Relaxed structures from a DFT study of S on N's site at the perfect basal screw dislocation in AlN (P63mc)

They can include metastable forms and reference structures, such as a clean host or a free molecule. Learned potentials proposed many of the starting structures, and made any amorphous part.

The defect in the dipole's cell (Al288N287S, charge +1), relaxed in r2SCAN:
576
Lattice="16.2484 -14.9327 1.5532 16.1962 14.9327 -1.5536 0 0 12.4276" pbc="T T T"
N 22.726 7.181 -0.65
Al 10.137 7.745 -0.595
Al 20.932 7.774 -0.478
N 20.94 9.67 -0.455
N 20.923 4.715 -0.375
Al 11.945 5.274 -0.385
N 11.933 7.169 -0.436
N 17.333 7.18 -0.367
Al 15.538 7.763 -0.359
N 15.543 9.658 -0.359
Al 11.941 10.227 -0.448
Al 17.337 10.251 -0.355
N 15.54 4.687 -0.281
Al 17.33 5.286 -0.294
N 17.334 12.147 -0.285
Al 15.545 12.73 -0.257
N 11.927 2.194 -0.165
Al 20.877 2.826 -0.236
N 17.315 2.198 -0.124
Al 15.526 2.79 -0.134
N 15.55 -0.296 0.116
Al 17.33 0.3 0.088
Al 25.187 0.321 0.063
N 20.873 -0.309 0.168
Al 11.957 0.291 0.158
Al 22.578 0.358 0.193
N 3.775 2.201 0.185
Al 29.074 2.814 0.214
Al 15.552 -2.194 0.263
N 11.961 -2.795 0.359
Al 20.931 -2.209 0.372
N 10.199 -0.305 0.353
N 25.364 2.207 0.404
Al 10.177 -2.189 0.506
Al 7.442 2.788 0.516
N 10.162 -5.268 0.631
Al 22.743 -4.683 0.615
N 22.727 -2.779 0.584
N 7.438 4.685 0.578
Al 25.442 5.272 0.622
N 26.394 -5.291 0.937
Al 6.537 -4.668 0.935
N 9.212 7.167 0.938
Al 23.643 7.771 0.879
N 6.526 -2.77 0.964
Al 23.622 2.819 1.045
N 23.648 4.701 0.979
Al 9.223 5.266 0.952
Al 26.41 -2.212 1.056
N 20.026 7.189 1.094
Al 12.843 7.756 1.123
N 12.848 9.65 1.11
Al 20.031 10.255 1.116
N 28.191 -2.806 1.196
Al 4.736 -2.197 1.175
N 9.178 2.19 1.234
N 12.85 4.686 1.194
Al 20.019 5.3 1.181
N 14.637 7.174 1.194
Al 18.231 7.772 1.179
N 18.236 9.665 1.19
Al 14.642 10.242 1.194
N 26.445 -0.323 1.297
Al 6.484 0.326 1.306
N 18.231 4.697 1.267
Al 14.641 5.277 1.257
N 14.642 12.138 1.276
Al 18.235 12.738 1.277
N 4.723 -0.3 1.376
Al 28.199 0.293 1.426
N 14.626 2.195 1.437
N 19.992 2.203 1.365
Al 12.838 2.791 1.376
Al 18.208 2.801 1.406
N 31.804 -0.304 1.456
Al 1.139 0.3 1.471
N 14.659 -12.738 1.685
Al 18.245 -12.134 1.703
N 12.87 -0.301 1.728
N 18.228 -0.297 1.671
Al 14.647 0.295 1.653
Al 19.996 0.313 1.68
N 28.142 2.193 1.74
N 18.253 -10.236 1.844
N 14.656 -2.788 1.834
Al 18.24 -2.196 1.83
Al 4.683 2.807 1.78
N 12.872 -10.236 1.935
Al 14.666 -9.644 1.862
Al 20.045 -9.641 1.928
N 14.655 -7.753 1.919
Al 18.249 -7.163 1.931
N 18.25 -5.268 1.918
Al 14.655 -4.682 1.918
N 20.032 -2.787 1.927
Al 12.864 -2.196 1.884
N 23.776 -0.266 1.859
Al 9.223 0.275 1.899
N 6.437 2.178 1.938
Al 26.366 2.805 1.945
N 20.044 -7.748 2.014
Al 12.859 -7.167 1.995
N 12.862 -5.276 2.004
Al 20.042 -4.684 1.989
N 9.239 -2.775 2.104
Al 23.683 -2.203 2.128
N 26.368 4.683 2.138
Al 6.502 5.268 2.12
N 9.24 -7.763 2.181
Al 23.666 -7.177 2.228
N 23.676 -5.271 2.188
Al 9.248 -4.673 2.199
N 7.456 -5.262 2.464
Al 25.47 -4.696 2.466
Al 7.457 -2.185 2.506
Al 22.723 5.288 2.545
N 22.729 7.18 2.459
Al 10.133 7.753 2.504
N 25.458 -2.791 2.554
N 10.157 4.683 2.551
Al 20.934 7.775 2.63
N 3.827 -2.783 2.728
N 7.504 -0.29 2.714
N 22.662 2.181 2.711
N 20.932 4.706 2.732
Al 11.944 5.278 2.72
N 11.931 7.175 2.668
N 17.332 7.179 2.74
Al 15.538 7.763 2.747
N 15.541 9.658 2.746
N 20.942 9.67 2.652
Al 11.943 10.227 2.656
Al 29.103 -2.206 2.784
Al 10.152 2.796 2.776
N 15.541 4.688 2.825
Al 17.33 5.285 2.814
Al 17.335 10.252 2.752
N 17.332 12.148 2.822
Al 15.542 12.733 2.847
Al 25.479 0.269 2.856
N 11.927 2.192 2.943
Al 20.898 2.812 2.875
N 2.036 -0.297 2.996
N 29.116 -0.308 2.951
Al 3.816 0.31 2.979
Al 30.892 0.293 3.021
N 17.316 2.198 2.984
Al 15.527 2.791 2.973
N 17.347 -12.735 3.234
N 15.551 -0.297 3.225
Al 17.33 0.301 3.198
Al 15.562 -12.137 3.255
N 20.957 -0.301 3.257
Al 11.957 0.29 3.266
Al 22.714 0.33 3.289
N 3.776 2.201 3.292
Al 29.062 2.792 3.309
N 15.561 -10.243 3.399
Al 17.354 -9.646 3.406
N 17.345 -2.785 3.392
Al 15.552 -2.194 3.371
N 20.954 -10.228 3.48
Al 11.964 -9.646 3.515
N 17.348 -7.752 3.477
Al 15.554 -7.163 3.474
N 15.555 -5.271 3.472
Al 17.348 -4.68 3.463
N 11.961 -2.797 3.466
Al 20.95 -2.203 3.471
N 10.199 -0.305 3.46
N 25.402 2.166 3.5
N 11.95 -7.755 3.558
Al 20.955 -7.168 3.582
N 20.962 -5.267 3.556
Al 11.958 -4.688 3.564
Al 10.177 -2.19 3.612
Al 7.442 2.789 3.622
Al 10.155 -7.166 3.718
N 10.161 -5.27 3.737
Al 22.754 -4.678 3.714
N 22.746 -2.768 3.671
N 7.438 4.685 3.683
Al 25.443 5.277 3.735
N 22.749 -7.763 3.755
N 26.39 -5.278 4.031
Al 6.538 -4.668 4.042
N 9.211 7.167 4.039
Al 23.644 7.773 3.987
N 6.527 -2.77 4.071
Al 23.651 2.794 4.145
N 23.657 4.685 4.084
Al 9.223 5.267 4.055
Al 26.415 -2.227 4.151
N 20.027 7.186 4.2
Al 12.843 7.756 4.228
N 12.848 9.65 4.216
Al 20.031 10.255 4.223
N 28.197 -2.812 4.306
Al 4.737 -2.198 4.282
N 26.464 -0.343 4.325
N 9.178 2.19 4.341
N 12.85 4.685 4.3
Al 20.023 5.295 4.287
N 14.637 7.173 4.301
Al 18.232 7.77 4.285
N 18.237 9.664 4.296
Al 14.642 10.241 4.3
Al 6.485 0.327 4.413
N 18.235 4.694 4.373
Al 14.641 5.277 4.363
N 14.641 12.138 4.384
Al 18.235 12.738 4.382
N 4.726 -0.301 4.483
Al 28.211 0.278 4.524
N 14.626 2.195 4.543
N 20 2.197 4.467
Al 12.839 2.791 4.481
Al 18.215 2.797 4.511
N 31.791 -0.301 4.553
Al 1.131 0.299 4.573
N 14.653 -12.739 4.789
Al 18.246 -12.134 4.81
N 12.871 -0.3 4.835
N 18.251 -0.296 4.768
Al 14.648 0.295 4.76
Al 20.031 0.306 4.768
N 14.656 -2.787 4.941
Al 18.25 -2.196 4.932
N 28.148 2.181 4.852
Al 4.684 2.807 4.886
N 12.868 -10.249 5.04
N 18.255 -10.236 4.951
Al 14.662 -9.651 4.969
Al 20.046 -9.641 5.034
N 14.653 -7.757 5.027
Al 18.25 -7.163 5.037
N 18.254 -5.267 5.023
Al 14.655 -4.681 5.025
N 20.044 -2.785 5.026
Al 12.864 -2.195 4.991
N 23.738 -0.295 4.999
Al 9.223 0.276 5.006
N 6.438 2.18 5.045
N 20.045 -7.748 5.119
Al 12.859 -7.165 5.102
N 12.863 -5.275 5.111
Al 20.048 -4.683 5.091
Al 26.375 2.788 5.05
N 9.239 -2.773 5.211
Al 23.678 -2.204 5.237
N 26.368 4.67 5.248
Al 6.502 5.267 5.225
N 9.24 -7.761 5.291
Al 23.665 -7.177 5.332
N 23.673 -5.27 5.293
Al 9.249 -4.671 5.305
N 7.456 -5.261 5.572
Al 25.468 -4.696 5.562
Al 7.457 -2.184 5.612
Al 22.725 5.28 5.648
N 22.729 7.175 5.564
Al 10.136 7.743 5.603
N 25.458 -2.793 5.65
N 10.155 4.687 5.659
Al 20.934 7.772 5.736
N 3.828 -2.783 5.835
N 7.504 -0.289 5.821
Al 25.458 0.239 5.81
N 22.667 2.182 5.819
N 20.933 4.703 5.839
Al 11.945 5.275 5.825
N 11.932 7.17 5.772
N 17.333 7.178 5.846
N 20.941 9.668 5.759
Al 11.94 10.226 5.76
Al 29.101 -2.21 5.892
Al 10.152 2.798 5.883
N 15.542 4.686 5.931
Al 17.332 5.283 5.919
Al 15.539 7.762 5.853
N 15.543 9.657 5.852
Al 17.337 10.251 5.857
N 17.334 12.146 5.928
N 11.927 2.194 6.049
Al 20.902 2.808 5.979
Al 15.546 12.73 5.951
N 2.036 -0.297 6.097
N 29.113 -0.312 6.06
Al 3.816 0.311 6.084
Al 30.891 0.291 6.122
N 17.319 2.196 6.087
Al 15.529 2.789 6.078
N 17.345 -12.735 6.339
N 15.558 -0.295 6.329
Al 17.343 0.299 6.298
Al 15.559 -12.141 6.357
N 20.941 -0.304 6.366
Al 11.957 0.292 6.373
Al 22.692 0.327 6.404
N 3.776 2.201 6.398
Al 29.071 2.794 6.41
N 15.562 -10.245 6.505
Al 17.354 -9.646 6.511
N 17.35 -2.783 6.495
Al 15.556 -2.193 6.476
N 20.954 -10.228 6.587
Al 11.964 -9.65 6.62
N 17.35 -7.752 6.582
Al 15.556 -7.163 6.579
N 15.558 -5.27 6.578
Al 17.351 -4.679 6.568
N 11.961 -2.793 6.572
Al 20.95 -2.204 6.578
N 10.199 -0.304 6.567
N 25.396 2.141 6.628
N 11.949 -7.757 6.665
Al 20.954 -7.169 6.688
N 20.958 -5.27 6.662
Al 11.959 -4.682 6.67
Al 10.176 -2.188 6.719
Al 7.442 2.791 6.729
Al 10.157 -7.157 6.824
N 10.163 -5.264 6.843
Al 22.749 -4.684 6.819
N 22.744 -2.779 6.781
N 7.439 4.689 6.791
Al 25.441 5.298 6.835
N 22.748 -7.766 6.859
N 26.392 -5.293 7.125
Al 6.537 -4.666 7.148
Al 23.641 7.777 7.092
N 6.526 -2.768 7.177
Al 26.401 -2.225 7.244
N 23.661 4.691 7.193
Al 9.224 5.272 7.165
N 9.213 7.179 7.15
Al 23.644 2.805 7.257
N 20.027 7.185 7.306
Al 12.846 7.748 7.329
N 12.852 9.639 7.315
Al 20.031 10.255 7.329
N 28.188 -2.809 7.416
Al 4.736 -2.196 7.388
N 26.428 -0.337 7.35
N 9.178 2.192 7.449
N 12.849 4.69 7.408
Al 20.022 5.294 7.392
N 14.639 7.17 7.407
Al 18.232 7.77 7.391
N 18.236 9.664 7.403
Al 14.646 10.24 7.404
Al 6.484 0.328 7.519
N 18.234 4.694 7.48
Al 14.643 5.275 7.469
N 14.644 12.138 7.488
Al 18.234 12.738 7.49
N 4.724 -0.299 7.59
N 31.803 -0.303 7.648
Al 28.187 0.284 7.617
N 14.626 2.196 7.648
N 19.999 2.197 7.573
Al 12.838 2.793 7.589
Al 18.215 2.796 7.617
Al 1.139 0.3 7.674
N 14.656 -12.741 7.895
Al 18.245 -12.134 7.915
N 12.872 -0.3 7.941
N 18.248 -0.297 7.877
Al 14.649 0.295 7.863
Al 20.027 0.306 7.878
N 14.658 -2.786 8.046
Al 18.25 -2.196 8.04
N 28.149 2.191 7.954
Al 4.682 2.807 7.993
N 12.873 -10.246 8.144
N 18.254 -10.236 8.057
Al 14.666 -9.648 8.073
Al 20.046 -9.642 8.141
N 14.655 -7.754 8.133
Al 18.25 -7.162 8.143
N 18.254 -5.267 8.131
Al 14.657 -4.679 8.13
N 20.044 -2.786 8.134
Al 12.866 -2.195 8.097
N 23.667 -0.291 8.1
Al 9.223 0.277 8.114
Al 26.399 2.867 8.132
N 20.045 -7.748 8.226
Al 12.863 -7.157 8.205
N 12.865 -5.269 8.215
Al 20.048 -4.684 8.199
N 6.438 2.181 8.151
N 9.238 -2.773 8.318
Al 23.67 -2.205 8.346
N 26.387 4.725 8.337
Al 6.501 5.265 8.334
N 9.238 -7.747 8.393
Al 23.657 -7.187 8.439
N 23.659 -5.286 8.4
Al 9.248 -4.671 8.413
Al 25.45 -4.737 8.643
Al 25.312 0.462 8.635
N 7.454 -5.258 8.677
N 25.441 -2.844 8.723
Al 7.457 -2.183 8.719
N 22.728 7.179 8.67
Al 10.132 7.761 8.719
N 10.156 4.689 8.765
Al 22.723 5.286 8.756
Al 20.933 7.775 8.842
N 3.827 -2.782 8.942
N 7.503 -0.289 8.928
N 22.655 2.171 8.935
N 20.931 4.704 8.946
Al 11.943 5.282 8.934
N 11.929 7.184 8.881
N 20.941 9.67 8.865
Al 11.971 10.189 8.873
Al 29.103 -2.216 8.995
Al 10.152 2.8 8.99
N 15.541 4.686 9.038
Al 17.33 5.284 9.025
N 17.332 7.179 8.953
Al 15.538 7.761 8.96
N 15.541 9.657 8.96
Al 17.336 10.251 8.965
N 17.332 12.148 9.035
N 29.138 -0.309 9.147
Al 20.896 2.807 9.088
Al 15.543 12.732 9.06
N 2.033 -0.296 9.206
Al 3.814 0.311 9.192
Al 30.921 0.293 9.209
N 11.927 2.194 9.156
N 17.315 2.197 9.192
Al 15.527 2.79 9.184
N 17.346 -12.735 9.446
N 15.552 -0.296 9.434
Al 17.333 0.299 9.402
Al 15.563 -12.136 9.461
N 20.929 -0.306 9.488
Al 11.957 0.291 9.479
N 3.775 2.201 9.505
Al 29.078 2.831 9.501
N 15.562 -10.242 9.612
Al 17.355 -9.645 9.618
N 17.348 -2.784 9.601
Al 15.554 -2.193 9.582
Al 22.685 0.314 9.567
N 25.383 2.248 9.626
N 20.952 -10.229 9.694
Al 11.978 -9.62 9.718
N 17.35 -7.751 9.689
Al 15.556 -7.161 9.686
N 15.557 -5.268 9.684
Al 17.35 -4.68 9.675
N 11.962 -2.796 9.679
Al 20.945 -2.205 9.69
N 10.2 -0.305 9.674
N 11.956 -7.737 9.768
Al 20.953 -7.169 9.796
N 20.959 -5.269 9.771
Al 11.959 -4.686 9.778
Al 10.177 -2.189 9.826
Al 7.442 2.79 9.837
Al 10.156 -7.161 9.934
Al 22.75 -4.682 9.931
N 22.746 -2.774 9.894
N 7.439 4.688 9.9
Al 25.445 5.275 9.948
N 22.746 -7.769 9.97
N 10.161 -5.266 9.952
N 26.384 -5.247 10.249
Al 23.643 7.772 10.2
Al 6.537 -4.666 10.256
N 6.526 -2.769 10.285
Al 26.383 -2.529 10.332
Al 23.644 2.812 10.347
N 23.651 4.698 10.301
Al 9.223 5.272 10.272
N 9.212 7.179 10.256
N 20.026 7.189 10.412
Al 12.846 7.748 10.449
N 12.854 9.638 10.441
Al 20.03 10.255 10.436
N 28.211 -2.851 10.516
Al 4.736 -2.197 10.496
S 26.342 -0.283 10.541
N 12.849 4.689 10.513
Al 20.018 5.298 10.497
N 14.639 7.17 10.515
Al 18.231 7.771 10.498
N 18.235 9.665 10.509
Al 14.646 10.24 10.517
Al 6.484 0.327 10.627
N 9.178 2.191 10.555
N 18.23 4.696 10.586
Al 14.643 5.275 10.577
N 14.642 12.138 10.597
Al 18.234 12.738 10.598
N 4.723 -0.3 10.697
Al 28.429 0.381 10.748
N 19.987 2.2 10.681
Al 12.838 2.792 10.695
Al 18.205 2.8 10.723
N 31.791 -0.297 10.764
Al 1.135 0.301 10.786
N 14.626 2.196 10.756
N 14.655 -12.739 10.999
Al 18.245 -12.134 11.023
N 12.871 -0.3 11.048
N 18.228 -0.299 10.983
Al 14.648 0.295 10.971
Al 19.995 0.309 10.981
Al 18.243 -2.197 11.147
N 28.181 2.226 11.059
Al 4.683 2.807 11.1
N 12.874 -10.226 11.243
N 18.253 -10.236 11.164
Al 14.67 -9.641 11.181
Al 20.045 -9.641 11.248
N 14.657 -7.75 11.241
N 18.251 -5.268 11.238
Al 14.656 -4.68 11.238
N 14.657 -2.786 11.153
N 20.037 -2.789 11.242
Al 12.865 -2.195 11.204
Al 9.223 0.276 11.22
Al 26.362 2.76 11.239
N 20.044 -7.748 11.334
Al 12.862 -7.161 11.318
Al 18.249 -7.163 11.251
N 12.864 -5.272 11.326
Al 20.044 -4.686 11.307
N 23.646 -0.298 11.3
N 6.437 2.18 11.258
N 9.238 -2.774 11.425
Al 6.501 5.266 11.443
N 9.24 -7.76 11.504
Al 23.656 -7.185 11.548
N 23.659 -5.283 11.514
Al 9.248 -4.672 11.52
Al 23.656 -2.194 11.474
N 26.371 4.657 11.453
N 7.455 -5.261 11.784
Al 25.445 -4.737 11.819
Al 7.457 -2.184 11.827
N 25.435 -2.835 11.897
N 10.155 4.686 11.871
Al 22.718 5.288 11.863
N 3.827 -2.782 12.049
N 7.503 -0.289 12.035
N 22.636 2.198 12.039
Al 29.101 -2.216 12.102
Al 10.151 2.798 12.096
N 2.033 -0.296 12.314
N 29.143 -0.31 12.295
Al 3.814 0.31 12.299
Al 30.923 0.295 12.358
N 17.345 -12.734 12.553
Al 15.561 -12.137 12.572
N 15.561 -10.243 12.719
Al 17.355 -9.646 12.726
N 17.346 -2.783 12.71
N 20.953 -10.228 12.801
Al 11.962 -9.652 12.832
N 17.349 -7.752 12.797
Al 15.557 -7.16 12.795
N 15.557 -5.268 12.793
Al 17.349 -4.679 12.783
N 11.949 -7.758 12.877
Al 20.952 -7.17 12.905
N 20.954 -5.27 12.88
Al 11.958 -4.685 12.886
Al 10.156 -7.163 13.04
N 22.747 -7.766 13.08
